Computed values

adsorbed COOH on a ruthenium (10-15) surface already covered with 1.8 ethylbenzene molecules per square nanometer, 1.69 nm² cell, PhEt: ethylbenzene by r2SCAN+rVV10//rev-vdW-DF2 (remark: the same calculation in rev-vdW-DF2 missed its lab check on clean surfaces; the clean surface's cell may differ in width) → change in adsorption energy relative to the clean surface (positive = weaker binding) 0.03 eV
HCO(ads) on Mo(110) with an initial EtCp coverage of 2.3 per nm², 1.75 nm² cell by rev-vdW-DF2 (remark: this method missed its lab check on clean surfaces; the clean surface's cell may differ in width) → change in adsorption energy relative to the clean surface (positive = weaker binding) 0.18 eV
OH adsorbate on Ir(111) precovered with acetylacetonate (acac) at an areal density of 3.1 nm⁻², 1.61 nm² cell, acac: acetylacetonate by RPBE//rev-vdW-DF2 (remark: the same calculation in rev-vdW-DF2 missed its lab check on clean surfaces; the layer rearranges into a lower form than its reference; an adsorbed state may be short-lived; the layer has a lower arrangement that the search missed; the search may have missed a lower arrangement of the layer; the clean surface's cell may differ in width) → change in adsorption energy relative to the clean surface (positive = weaker binding) 0.21 eV